Relaxed structures from a DFT study of the reaction O-H* + O-InMe2* → (O)2InMe* + CH4 (later ligand exchange; following O-H* + InMe3 → O-InMe2* + CH4; the grafted In is bonded to one O and one OH of the surface) on hydroxylated monoclinic HfO2(-111), with 2.3 terminal OH and 2.3 bridging OH per nm²

They can include metastable forms, forms that only their symmetry keeps from distorting, and reference structures, such as a clean host or a free molecule. Many lattices were held, and may come from another functional. Learned potentials proposed many of the starting structures, and made any amorphous part.

A slab (1 C, 13 H, 36 Hf, 1 In and 78 O atoms), relaxed in r2SCAN+rVV10 with the first 45 atoms held:
129
Lattice="11.8704 0 0 -4.9449 11.0328 0 0 0 27.5" pbc="T T F"
H 5.751 0.775 6.004
H 0.148 4.439 6
H 6.411 8.122 6.001
O 6.536 0.742 6.556
O 0.933 4.409 6.553
O 7.196 8.091 6.554
H 7.313 2.317 6.789
H 1.708 5.995 6.787
H -3.897 9.674 6.787
O 7.827 3.063 7.194
O 2.221 6.74 7.193
O -3.384 10.418 7.194
O 10.59 0.437 7.717
O 4.985 4.115 7.717
O -0.62 7.793 7.717
O 4.18 0.523 7.891
O -1.425 4.201 7.891
O 4.84 7.878 7.891
O 1.743 1.992 8.309
Hf 9.5 2.307 8.263
O 8.008 5.67 8.308
Hf 3.895 5.984 8.263
O 2.403 9.348 8.307
Hf -1.71 9.662 8.263
Hf 6.26 0.164 8.485
O 8.253 0.694 8.528
Hf 3.756 2.563 8.468
Hf 0.655 3.841 8.484
O 2.648 4.372 8.528
Hf -1.849 6.241 8.467
Hf 6.92 7.519 8.484
O -2.957 8.05 8.527
Hf 4.416 9.918 8.467
Hf 0.508 0.409 8.787
Hf 6.774 4.087 8.787
Hf 1.168 7.764 8.787
O 5.817 2.116 9.188
O 0.213 5.793 9.187
O 6.478 9.47 9.187
O -0.556 2.245 9.378
O 5.71 5.923 9.378
O 0.104 9.6 9.378
O 8.502 3.201 9.728
O 2.897 6.879 9.728
O -2.708 10.556 9.728
O 3.7 2.76 10.437
O -1.912 6.435 10.432
O 4.359 10.131 10.433
O 6.618 0.162 10.792
O 1.004 3.825 10.78
O 7.264 7.498 10.773
O 0.201 0.303 10.926
O 6.468 3.971 10.933
O 0.869 7.65 10.942
Hf 5.493 1.981 11.298
Hf -0.122 5.66 11.293
Hf 6.151 9.33 11.29
Hf -0.265 2.27 11.529
Hf 5.99 5.953 11.531
Hf 0.399 9.635 11.544
O 4.23 0.412 11.622
O -1.374 4.085 11.634
O 4.879 7.764 11.611
O 9.626 1.694 11.691
O 4.007 5.353 11.672
O -1.574 9.038 11.675
Hf 8.516 3.508 11.752
Hf 2.905 7.166 11.76
Hf -2.699 10.842 11.752
Hf 8.365 0.119 11.991
Hf 2.747 3.786 11.985
Hf -2.861 7.488 11.978
O 1.762 1.788 12.348
O 8.015 5.476 12.342
O 2.443 9.147 12.349
O 7.255 1.976 12.523
O 1.613 5.614 12.522
O -3.972 9.313 12.459
O 4.536 3.002 12.842
O -1.071 6.68 12.832
O 5.211 10.369 12.833
O -0.278 2.482 13.585
O 5.962 6.2 13.563
O 0.413 9.901 13.566
O 3.186 7.189 13.926
O -2.412 10.879 13.931
O 8.836 3.614 13.996
O 2.392 3.633 14.078
O -3.204 7.356 14.054
O 3.091 11.008 14.085
Hf 1.495 1.648 14.511
Hf 7.675 5.396 14.506
Hf 2.137 9.026 14.507
O 5.603 1.386 14.733
O 6.238 8.735 14.698
Hf 7.586 1.935 14.802
Hf 4.484 3.204 14.805
O -0.112 5.064 14.796
Hf 1.957 5.589 14.791
Hf -1.126 6.931 14.796
Hf 5.153 10.539 14.8
Hf -3.635 9.275 14.881
O 0.23 0.085 15.019
Hf -1.221 3.377 15.028
O 6.493 3.753 14.973
O 0.902 7.431 14.99
Hf -0.59 10.813 15.028
Hf 5.016 7.128 15.057
O -1.478 8.91 15.323
O 9.652 1.549 15.41
O 4.003 5.219 15.389
O 3.277 1.653 15.577
O 3.923 9.005 15.584
O -2.498 5.624 15.807
O 0.447 2.678 16.105
O 6.601 6.311 16.068
O 1.087 10.059 16.094
H 0.951 3.452 16.491
H 1.599 10.813 16.492
O 7.299 1.356 16.735
O 1.662 4.98 16.72
O -3.739 8.787 16.754
H 2.466 4.92 17.244
H 8.104 1.284 17.257
In 8.16 6.88 17.377
H 8.057 4.901 19.18
C 8.504 5.894 19.23
H -2.292 5.802 19.391
H 8.061 6.457 20.051

A slab (1 C, 13 H, 36 Hf, 1 In and 78 O atoms), relaxed in r2SCAN+rVV10 with the first 45 atoms held:
129
Lattice="11.8704 0 0 -4.9449 11.0328 0 0 0 27.5" pbc="T T F"
H 5.751 0.775 6.004
H 0.148 4.439 6
H 6.411 8.122 6.001
O 6.536 0.742 6.556
O 0.933 4.409 6.553
O 7.196 8.091 6.554
H 7.313 2.317 6.789
H 1.708 5.995 6.787
H -3.897 9.674 6.787
O 7.827 3.063 7.194
O 2.221 6.74 7.193
O -3.384 10.418 7.194
O 10.59 0.437 7.717
O 4.985 4.115 7.717
O -0.62 7.793 7.717
O 4.18 0.523 7.891
O -1.425 4.201 7.891
O 4.84 7.878 7.891
O 1.743 1.992 8.309
Hf 9.5 2.307 8.263
O 8.008 5.67 8.308
Hf 3.895 5.984 8.263
O 2.403 9.348 8.307
Hf -1.71 9.662 8.263
Hf 6.26 0.164 8.485
O 8.253 0.694 8.528
Hf 3.756 2.563 8.468
Hf 0.655 3.841 8.484
O 2.648 4.372 8.528
Hf -1.849 6.241 8.467
Hf 6.92 7.519 8.484
O -2.957 8.05 8.527
Hf 4.416 9.918 8.467
Hf 0.508 0.409 8.787
Hf 6.774 4.087 8.787
Hf 1.168 7.764 8.787
O 5.817 2.116 9.188
O 0.213 5.793 9.187
O 6.478 9.47 9.187
O -0.556 2.245 9.378
O 5.71 5.923 9.378
O 0.104 9.6 9.378
O 8.502 3.201 9.728
O 2.897 6.879 9.728
O -2.708 10.556 9.728
O 3.7 2.76 10.437
O -1.912 6.436 10.432
O 4.36 10.132 10.433
O 6.618 0.161 10.792
O 1.004 3.825 10.78
O 7.264 7.498 10.773
O 0.201 0.302 10.927
O 6.468 3.971 10.933
O 0.869 7.65 10.942
Hf 5.493 1.981 11.298
Hf -0.121 5.66 11.293
Hf 6.152 9.33 11.29
Hf -0.264 2.27 11.53
Hf 5.991 5.954 11.531
Hf 0.399 9.635 11.543
O 4.23 0.412 11.621
O -1.374 4.085 11.633
O 4.88 7.764 11.61
O 9.626 1.694 11.691
O 4.008 5.353 11.673
O -1.574 9.038 11.675
Hf 8.516 3.508 11.752
Hf 2.905 7.166 11.759
Hf -2.699 10.842 11.753
Hf 8.365 0.119 11.991
Hf 2.747 3.786 11.985
Hf -2.861 7.488 11.979
O 1.762 1.788 12.348
O 8.015 5.476 12.341
O 2.443 9.147 12.348
O 7.255 1.975 12.522
O 1.613 5.614 12.521
O -3.972 9.312 12.461
O 4.536 3.002 12.842
O -1.071 6.679 12.833
O 5.211 10.369 12.834
O -0.278 2.485 13.585
O 5.962 6.201 13.563
O 0.414 9.902 13.566
O 3.187 7.19 13.926
O -2.412 10.88 13.932
O 8.836 3.612 13.993
O 2.393 3.634 14.078
O -3.203 7.356 14.055
O 3.091 11.007 14.085
Hf 1.494 1.649 14.512
Hf 7.676 5.395 14.505
Hf 2.138 9.027 14.506
O 5.603 1.386 14.734
O 6.239 8.735 14.7
Hf 7.585 1.935 14.802
Hf 4.484 3.205 14.805
O -0.109 5.065 14.796
Hf 1.957 5.59 14.791
Hf -1.125 6.93 14.796
Hf 5.153 10.54 14.8
Hf -3.635 9.274 14.881
O 0.23 0.085 15.02
Hf -1.223 3.381 15.029
O 6.493 3.753 14.971
O 0.902 7.432 14.989
Hf -0.589 10.814 15.027
Hf 5.016 7.127 15.057
O -1.477 8.91 15.322
O 9.652 1.55 15.409
O 4.005 5.219 15.389
O 3.277 1.655 15.577
O 3.924 9.005 15.584
O -2.495 5.616 15.803
O 0.445 2.68 16.105
O 6.604 6.31 16.067
O 1.087 10.059 16.094
H 0.95 3.453 16.492
H 1.599 10.812 16.494
O 7.3 1.358 16.735
O 1.664 4.982 16.72
O -3.737 8.783 16.754
H 2.468 4.924 17.244
H 8.105 1.288 17.256
In 8.161 6.878 17.378
H 8.033 4.893 19.171
C 8.505 5.875 19.222
H -2.291 5.754 19.365
H 8.089 6.442 20.053
